Relaxed structures from a DFT study of Ta on Si's site at the Frank partial of vacancy type in Si (Fd-3m)

They can include metastable forms and reference structures, such as a clean host or a free molecule. Learned potentials proposed many of the starting structures, and made any amorphous part.

The defect in the dipole's cell (Si615Ta, net moment 1 μB), relaxed in r2SCAN:
616
Lattice="21.269 -20.057 -2.2998 19.0102 20.057 1.6686 0 0 15.3992" pbc="T T T"
Si 34.02 -6.031 -0.563
Si 34.009 -3.632 -0.565
Si 29.573 -3.104 -0.571
Si 36.253 -2.784 -0.591
Si 36.25 -0.39 -0.603
Si 31.844 -7.034 -0.525
Si 22.998 -13.386 -0.355
Si 23.029 -11.034 -0.362
Si 29.717 -10.602 -0.443
Si 25.258 -10.163 -0.392
Si 25.29 -7.804 -0.397
Si 20.736 -7.301 -0.36
Si 27.479 -6.8 -0.432
Si 20.726 -4.995 -0.361
Si 27.515 -4.42 -0.431
Si 22.927 -4.225 -0.373
Si 18.604 -1.135 -0.387
Si 18.435 -17.277 -0.32
Si 20.71 -16.525 -0.334
Si 20.742 -14.175 -0.332
Si 16.184 -13.32 -0.289
Si 16.199 -10.957 -0.287
Si 18.481 -10.341 -0.325
Si 18.496 -8.023 -0.337
Si 14.02 -6.877 -0.292
Si 14.037 -4.543 -0.332
Si 16.343 -4.167 -0.35
Si 22.77 -1.945 -0.317
Si 24.884 -1.126 -0.257
Si 11.763 -9.709 -0.188
Si 11.731 -7.322 -0.159
Si 24.743 1.14 -0.223
Si 26.984 1.483 -0.215
Si 7.359 -6.052 -0.079
Si 7.392 -3.634 -0.038
Si 9.662 -2.885 -0.044
Si 0.566 0.391 0.035
Si 2.815 -0.383 0.052
Si 7.315 0.438 0.137
Si 9.551 -0.348 0.244
Si 13.187 -1.364 1.269
Si 32.8 -0.399 1.311
Si 39.693 -0.38 1.318
Si 30.477 0.41 1.335
Si 37.443 0.395 1.304
Si 30.697 -6.293 1.403
Si 30.672 -3.845 1.397
Si 32.858 -2.84 1.363
Si 15.466 -1.137 1.422
Si 30.597 2.938 1.411
Si 32.876 3.662 1.393
Si 32.919 6.081 1.423
Si 26.371 -13.262 1.541
Si 26.397 -10.887 1.527
Si 28.579 -9.889 1.486
Si 28.61 -7.503 1.482
Si 24.126 -7.143 1.535
Si 24.126 -4.813 1.541
Si 26.324 -3.877 1.516
Si 19.616 -1.921 1.547
Si 15.441 1.128 1.518
Si 28.56 7.36 1.497
Si 28.524 9.748 1.524
Si 21.861 -17.289 1.588
Si 24.12 -16.493 1.577
Si 17.322 -14.12 1.626
Si 24.142 -14.13 1.567
Si 19.598 -13.422 1.597
Si 19.625 -11.083 1.595
Si 21.879 -10.318 1.567
Si 15.115 -10.087 1.645
Si 21.898 -7.985 1.56
Si 15.11 -7.744 1.628
Si 17.4 -7.239 1.591
Si 17.42 -4.941 1.576
Si 19.639 -4.226 1.567
Si 12.968 -3.651 1.592
Si 21.759 -1.151 1.597
Si 21.703 1.15 1.65
Si 17.549 1.95 1.586
Si 23.959 4.184 1.639
Si 26.262 4.572 1.634
Si 26.271 6.908 1.606
Si 21.792 8.038 1.644
Si 21.803 10.357 1.647
Si 24.084 10.98 1.614
Si 24.095 13.342 1.628
Si 12.841 -10.634 1.721
Si 26.128 -1.576 1.671
Si 27.661 0.291 1.659
Si 23.847 1.912 1.725
Si 17.365 4.228 1.669
Si 12.779 4.42 1.736
Si 19.565 5.005 1.654
Si 19.553 7.312 1.668
Si 14.995 7.809 1.713
Si 15.022 10.17 1.722
Si 17.251 11.044 1.689
Si 17.276 13.397 1.694
Si 19.533 14.186 1.669
Si 19.558 16.536 1.681
Si 21.833 17.29 1.669
Si 8.415 -6.993 1.829
Si 10.66 -6.365 1.791
Si 10.664 -3.946 1.838
Si 12.805 6.799 1.756
Si 10.559 10.61 1.783
Si 3.975 -3.552 1.918
Si 6.246 -2.802 1.905
Si 10.697 3.144 1.934
Si 6.232 3.657 1.94
Si 6.243 6.051 1.914
Si 8.422 7.051 1.88
Si 6.195 -0.389 2.035
Si 3.956 0.405 1.988
Si 3.996 2.798 1.952
Si 10.57 0.678 2.226
Si 12.613 -0.116 3.137
Si 36.268 -2.783 3.248
Si 36.306 -0.388 3.216
Si 34.065 0.406 3.186
Si 31.854 -7.05 3.311
Si 34.028 -6.037 3.28
Si 34.029 -3.638 3.264
Si 34.027 2.826 3.3
Si 36.298 3.571 3.28
Si 29.716 -10.601 3.408
Si 27.452 -6.868 3.422
Si 27.462 -4.521 3.434
Si 29.457 -3.204 3.362
Si 16.462 -1.899 3.367
Ta 29.172 -0.569 3.397
Si 14.232 1.585 3.439
Si 29.657 4.01 3.381
Si 29.632 6.419 3.407
Si 31.878 7.036 3.364
Si 18.438 -17.277 3.529
Si 20.711 -16.527 3.516
Si 20.74 -14.178 3.518
Si 22.995 -13.394 3.495
Si 23.021 -11.045 3.488
Si 18.491 -10.332 3.526
Si 25.247 -10.186 3.459
Si 18.503 -8.015 3.513
Si 25.268 -7.836 3.457
Si 20.742 -7.295 3.49
Si 20.735 -4.988 3.488
Si 14.038 -4.542 3.519
Si 16.344 -4.167 3.501
Si 22.938 -4.218 3.477
Si 22.772 -1.936 3.52
Si 18.606 -1.135 3.464
Si 18.553 1.164 3.515
Si 25.182 7.776 3.535
Si 25.176 10.12 3.531
Si 27.449 10.676 3.467
Si 16.205 -13.301 3.561
Si 16.211 -10.943 3.563
Si 14.022 -6.876 3.559
Si 24.894 -1.141 3.57
Si 24.903 1.12 3.629
Si 20.696 1.935 3.568
Si 27.361 3.686 3.558
Si 13.979 3.869 3.635
Si 20.661 4.241 3.573
Si 16.168 4.821 3.605
Si 22.88 4.959 3.563
Si 16.162 7.149 3.628
Si 22.895 7.258 3.564
Si 18.389 7.996 3.599
Si 18.404 10.329 3.607
Si 20.658 11.098 3.579
Si 20.681 13.437 3.588
Si 16.128 14.14 3.622
Si 22.958 14.141 3.562
Si 16.144 16.504 3.623
Si 18.405 17.3 3.609
Si 11.764 -9.706 3.663
Si 11.732 -7.32 3.691
Si 27.185 1.369 3.717
Si 11.668 7.494 3.693
Si 11.702 9.885 3.694
Si 13.879 10.892 3.653
Si 13.899 13.271 3.651
Si 7.359 -6.051 3.77
Si 7.391 -3.634 3.812
Si 9.662 -2.884 3.805
Si 9.563 6.321 3.804
Si 2.816 -0.382 3.901
Si 0.567 0.391 3.882
Si 7.368 2.874 3.868
Si 9.551 3.891 3.853
Si 7.312 0.438 3.985
Si 9.548 -0.348 4.093
Si 30.86 0.503 4.989
Si 13.185 -1.365 5.118
Si 33.015 -0.411 5.122
Si 30.727 -3.943 5.206
Si 32.89 -2.857 5.186
Si 39.699 -0.379 5.169
Si 37.452 0.395 5.153
Si 32.931 3.702 5.248
Si 28.58 -9.896 5.345
Si 28.615 -7.512 5.339
Si 30.729 -6.356 5.258
Si 15.464 -1.136 5.271
Si 30.676 2.986 5.291
Si 32.947 6.108 5.274
Si 21.862 -17.289 5.439
Si 24.12 -16.493 5.428
Si 24.142 -14.131 5.418
Si 19.601 -13.422 5.45
Si 26.371 -13.264 5.393
Si 19.625 -11.084 5.447
Si 26.398 -10.89 5.38
Si 21.877 -10.322 5.419
Si 21.892 -7.991 5.414
Si 17.402 -7.237 5.441
Si 24.117 -7.157 5.39
Si 17.423 -4.939 5.426
Si 24.108 -4.832 5.402
Si 19.643 -4.224 5.416
Si 26.3 -3.915 5.377
Si 12.967 -3.651 5.442
Si 19.625 -1.918 5.395
Si 21.771 -1.149 5.444
Si 15.44 1.129 5.369
Si 17.548 1.95 5.436
Si 26.277 6.906 5.45
Si 28.562 7.369 5.351
Si 28.526 9.753 5.377
Si 17.326 -14.119 5.478
Si 15.117 -10.085 5.496
Si 15.112 -7.742 5.479
Si 26.08 -1.626 5.493
Si 21.745 1.151 5.481
Si 23.904 1.901 5.541
Si 17.365 4.229 5.518
Si 23.966 4.178 5.48
Si 26.268 4.569 5.469
Si 19.566 5.006 5.502
Si 19.552 7.312 5.517
Si 21.792 8.037 5.493
Si 21.803 10.357 5.497
Si 17.25 11.044 5.538
Si 24.084 10.981 5.464
Si 24.095 13.343 5.478
Si 17.276 13.397 5.541
Si 19.532 14.187 5.518
Si 19.558 16.538 5.529
Si 21.833 17.291 5.518
Si 12.843 -10.632 5.571
Si 10.659 -6.364 5.641
Si 12.777 4.422 5.585
Si 12.803 6.8 5.604
Si 14.993 7.81 5.562
Si 15.021 10.17 5.57
Si 10.564 10.6 5.625
Si 8.414 -6.992 5.68
Si 10.663 -3.946 5.688
Si 27.782 0.01 5.698
Si 8.421 7.052 5.731
Si 3.974 -3.551 5.767
Si 6.245 -2.802 5.754
Si 3.956 0.405 5.839
Si 3.995 2.798 5.802
Si 10.695 3.144 5.784
Si 6.231 3.658 5.79
Si 6.242 6.051 5.764
Si 6.194 -0.389 5.885
Si 10.566 0.678 6.075
Si 29.81 -0.701 6.795
Si 12.61 -0.117 6.986
Si 34.035 -6.046 7.13
Si 34.037 -3.648 7.106
Si 29.614 -3.168 7.116
Si 36.276 -2.788 7.098
Si 36.343 -0.394 7.085
Si 34.124 0.411 7.056
Si 36.313 3.574 7.134
Si 31.868 -7.073 7.175
Si 16.464 -1.897 7.215
Si 34.049 2.828 7.154
Si 29.648 4.021 7.221
Si 31.881 7.04 7.214
Si 23 -13.387 7.347
Si 23.03 -11.035 7.339
Si 29.718 -10.608 7.263
Si 25.259 -10.166 7.31
Si 25.29 -7.808 7.308
Si 20.736 -7.3 7.342
Si 27.482 -6.807 7.272
Si 20.726 -4.993 7.342
Si 27.518 -4.429 7.281
Si 16.345 -4.166 7.349
Si 22.927 -4.223 7.332
Si 18.608 -1.135 7.31
Si 14.226 1.586 7.286
Si 29.635 6.426 7.26
Si 27.448 10.679 7.318
Si 18.446 -17.276 7.385
Si 20.717 -16.524 7.37
Si 20.745 -14.174 7.371
Si 16.19 -13.318 7.41
Si 16.202 -10.955 7.413
Si 18.483 -10.34 7.376
Si 18.498 -8.021 7.364
Si 14.021 -6.875 7.409
Si 14.039 -4.541 7.369
Si 22.778 -1.941 7.369
Si 24.896 -1.129 7.431
Si 18.571 1.165 7.354
Si 20.72 1.934 7.399
Si 27.351 3.66 7.376
Si 20.664 4.24 7.419
Si 22.883 4.954 7.406
Si 22.897 7.254 7.409
Si 25.184 7.771 7.379
Si 18.387 7.997 7.447
Si 25.177 10.118 7.379
Si 20.657 11.099 7.427
Si 20.68 13.438 7.437
Si 22.957 14.143 7.41
Si 11.763 -9.707 7.513
Si 11.732 -7.32 7.541
Si 24.912 1.137 7.48
Si 13.978 3.87 7.484
Si 16.167 4.823 7.454
Si 16.161 7.15 7.477
Si 11.668 7.494 7.543
Si 11.702 9.884 7.544
Si 18.403 10.33 7.456
Si 13.88 10.89 7.502
Si 13.902 13.267 7.498
Si 16.13 14.139 7.471
Si 16.148 16.503 7.469
Si 18.408 17.3 7.458
Si 7.358 -6.049 7.621
Si 27.207 1.342 7.584
Si 7.39 -3.632 7.662
Si 9.661 -2.884 7.655
Si 0.569 0.391 7.736
Si 7.367 2.874 7.719
Si 9.55 3.89 7.703
Si 9.563 6.321 7.655
Si 2.816 -0.382 7.753
Si 7.31 0.438 7.837
Si 9.547 -0.347 7.945
Si 30.735 0.368 8.819
Si 32.971 -0.422 8.932
Si 32.913 -2.862 9.035
Si 13.188 -1.364 8.968
Si 39.709 -0.381 9.03
Si 37.469 0.396 9.019
Si 30.722 -6.327 9.093
Si 30.739 -3.894 9.056
Si 15.467 -1.136 9.12
Si 30.629 2.917 9.095
Si 32.897 3.663 9.089
Si 32.927 6.082 9.122
Si 26.372 -13.261 9.243
Si 26.399 -10.885 9.23
Si 28.58 -9.887 9.192
Si 28.617 -7.498 9.186
Si 24.124 -7.143 9.237
Si 24.125 -4.816 9.246
Si 26.316 -3.871 9.221
Si 19.621 -1.921 9.242
Si 15.44 1.129 9.209
Si 28.559 7.37 9.2
Si 28.524 9.754 9.228
Si 21.861 -17.289 9.293
Si 24.12 -16.492 9.28
Si 17.32 -14.123 9.328
Si 24.143 -14.129 9.269
Si 19.598 -13.423 9.299
Si 19.624 -11.084 9.296
Si 21.878 -10.318 9.268
Si 15.111 -10.091 9.345
Si 21.897 -7.986 9.263
Si 15.108 -7.747 9.328
Si 17.397 -7.24 9.291
Si 17.418 -4.943 9.276
Si 19.636 -4.227 9.268
Si 12.967 -3.65 9.292
Si 21.767 -1.153 9.29
Si 21.739 1.147 9.327
Si 17.548 1.95 9.27
Si 23.962 4.176 9.326
Si 26.267 4.551 9.304
Si 19.565 5.006 9.347
Si 26.276 6.893 9.29
Si 21.79 8.037 9.337
Si 21.802 10.357 9.344
Si 24.082 10.984 9.309
Si 24.093 13.345 9.326
Si 12.838 -10.64 9.42
Si 26.087 -1.58 9.371
Si 23.893 1.9 9.394
Si 17.365 4.229 9.365
Si 12.778 4.422 9.436
Si 19.551 7.313 9.364
Si 14.994 7.809 9.412
Si 15.022 10.17 9.42
Si 17.25 11.044 9.388
Si 17.276 13.397 9.392
Si 19.533 14.186 9.368
Si 19.559 16.537 9.38
Si 21.833 17.291 9.369
Si 8.414 -6.991 9.529
Si 10.659 -6.364 9.491
Si 10.663 -3.946 9.537
Si 12.804 6.8 9.456
Si 10.57 10.585 9.486
Si 3.973 -3.552 9.619
Si 6.244 -2.802 9.606
Si 27.72 0.116 9.617
Si 10.696 3.145 9.634
Si 6.231 3.656 9.642
Si 6.242 6.049 9.616
Si 8.422 7.047 9.584
Si 6.192 -0.389 9.738
Si 3.952 0.405 9.693
Si 3.994 2.797 9.654
Si 10.57 0.679 9.925
Si 29.709 -0.673 10.679
Si 12.616 -0.114 10.835
Si 36.307 -0.392 10.924
Si 34.069 0.409 10.892
Si 31.858 -7.049 11.02
Si 34.034 -6.042 10.981
Si 34.041 -3.646 10.966
Si 29.588 -3.14 10.966
Si 36.275 -2.786 10.95
Si 34.03 2.824 11
Si 36.301 3.57 10.982
Si 29.718 -10.6 11.11
Si 27.481 -6.8 11.119
Si 27.511 -4.422 11.126
Si 16.466 -1.899 11.064
Si 14.237 1.587 11.135
Si 29.629 3.985 11.054
Si 29.629 6.404 11.098
Si 31.872 7.028 11.062
Si 18.43 -17.278 11.235
Si 20.707 -16.527 11.219
Si 20.74 -14.176 11.22
Si 22.997 -13.387 11.196
Si 23.029 -11.035 11.188
Si 18.481 -10.342 11.225
Si 25.258 -10.164 11.159
Si 18.497 -8.023 11.213
Si 25.291 -7.804 11.155
Si 20.736 -7.3 11.191
Si 20.729 -4.994 11.189
Si 14.036 -4.543 11.218
Si 16.342 -4.168 11.2
Si 22.93 -4.22 11.177
Si 22.759 -1.94 11.224
Si 18.611 -1.137 11.161
Si 18.55 1.163 11.195
Si 20.691 1.934 11.233
Si 27.325 3.68 11.24
Si 25.179 7.777 11.215
Si 25.174 10.121 11.221
Si 27.447 10.68 11.167
Si 16.185 -13.321 11.26
Si 16.199 -10.958 11.263
Si 14.02 -6.877 11.258
Si 24.866 -1.12 11.284
Si 13.98 3.871 11.335
Si 20.659 4.24 11.265
Si 16.17 4.822 11.304
Si 22.876 4.958 11.251
Si 16.162 7.149 11.328
Si 22.893 7.257 11.255
Si 18.389 7.996 11.298
Si 18.403 10.329 11.307
Si 20.657 11.097 11.277
Si 20.68 13.437 11.288
Si 16.133 14.137 11.324
Si 22.957 14.141 11.262
Si 16.15 16.501 11.322
Si 18.409 17.299 11.31
Si 11.762 -9.709 11.361
Si 11.73 -7.322 11.39
Si 24.849 1.145 11.358
Si 11.671 7.489 11.399
Si 11.707 9.877 11.403
Si 13.882 10.888 11.355
Si 13.906 13.266 11.352
Si 7.358 -6.051 11.47
Si 7.391 -3.634 11.512
Si 9.662 -2.884 11.505
Si 27.127 1.381 11.477
Si 9.564 6.318 11.507
Si 2.813 -0.383 11.611
Si 0.563 0.39 11.598
Si 7.369 2.873 11.569
Si 9.552 3.889 11.555
Si 7.314 0.437 11.686
Si 9.55 -0.348 11.793
Si 30.705 0.373 12.68
Si 13.189 -1.364 12.816
Si 32.939 -0.418 12.791
Si 30.714 -6.307 12.944
Si 30.72 -3.869 12.912
Si 32.9 -2.856 12.888
Si 39.675 -0.379 12.883
Si 37.415 0.393 12.877
Si 30.614 2.914 12.942
Si 32.884 3.659 12.94
Si 28.579 -9.882 13.039
Si 28.615 -7.492 13.033
Si 15.468 -1.136 12.968
Si 32.921 6.078 12.972
Si 28.556 7.362 13.042
Si 21.861 -17.289 13.139
Si 24.12 -16.491 13.127
Si 24.143 -14.128 13.117
Si 19.593 -13.426 13.149
Si 26.372 -13.259 13.091
Si 19.622 -11.086 13.145
Si 26.399 -10.883 13.078
Si 21.877 -10.319 13.117
Si 21.897 -7.986 13.111
Si 17.397 -7.241 13.141
Si 24.123 -7.142 13.085
Si 17.418 -4.944 13.125
Si 24.123 -4.815 13.093
Si 19.636 -4.228 13.115
Si 26.311 -3.867 13.069
Si 12.967 -3.65 13.141
Si 19.619 -1.923 13.099
Si 21.764 -1.152 13.15
Si 15.446 1.129 13.063
Si 17.556 1.949 13.127
Si 26.242 4.601 13.145
Si 26.263 6.927 13.136
Si 28.524 9.748 13.073
Si 17.314 -14.127 13.178
Si 15.11 -10.092 13.195
Si 15.107 -7.748 13.177
Si 26.073 -1.576 13.211
Si 21.67 1.147 13.173
Si 23.8 1.919 13.234
Si 17.367 4.227 13.216
Si 23.945 4.19 13.18
Si 19.567 5.004 13.2
Si 19.553 7.311 13.215
Si 21.793 8.035 13.19
Si 21.803 10.355 13.195
Si 17.251 11.044 13.24
Si 24.084 10.977 13.161
Si 24.095 13.34 13.176
Si 17.275 13.397 13.246
Si 19.532 14.186 13.221
Si 19.555 16.537 13.234
Si 21.831 17.29 13.221
Si 12.837 -10.641 13.269
Si 10.659 -6.365 13.34
Si 12.78 4.42 13.288
Si 12.806 6.798 13.31
Si 14.995 7.809 13.264
Si 15.022 10.171 13.274
Si 10.566 10.601 13.332
Si 8.415 -6.994 13.378
Si 10.663 -3.946 13.387
Si 8.422 7.052 13.432
Si 3.974 -3.554 13.468
Si 6.246 -2.803 13.455
Si 27.695 0.125 13.452
Si 3.96 0.405 13.542
Si 3.997 2.798 13.503
Si 10.698 3.143 13.484
Si 6.233 3.658 13.491
Si 6.244 6.052 13.465
Si 6.197 -0.39 13.587
Si 10.571 0.677 13.775
Si 29.675 -0.615 14.581
Si 12.617 -0.116 14.685
Si 33.982 0.398 14.788
Si 36.287 3.564 14.833
Si 16.461 -1.899 14.915
Si 34.01 2.817 14.855
Si 29.623 3.989 14.905
Si 29.625 6.405 14.945
Si 31.87 7.028 14.911
Si 14.237 1.584 14.986
Si 27.448 10.675 15.015
Si 18.552 1.165 15.062
Si 20.695 1.935 15.111
Si 27.309 3.752 15.07
Si 20.659 4.241 15.122
Si 22.877 4.96 15.113
Si 22.894 7.259 15.113
Si 25.181 7.773 15.082
Si 18.391 7.994 15.148
Si 25.175 10.118 15.08
Si 20.659 11.096 15.128
Si 20.681 13.436 15.138
Si 22.959 14.14 15.111
Si 13.982 3.868 15.185
Si 16.171 4.82 15.154
Si 16.164 7.148 15.178
Si 11.668 7.497 15.247
Si 18.405 10.327 15.157
Si 13.879 10.894 15.206
Si 13.897 13.273 15.207
Si 16.126 14.141 15.176
Si 16.139 16.506 15.181
Si 18.401 17.3 15.164
Si 11.7 9.889 15.251
Si 7.37 2.873 15.418
Si 9.552 3.89 15.403
Si 9.565 6.32 15.355
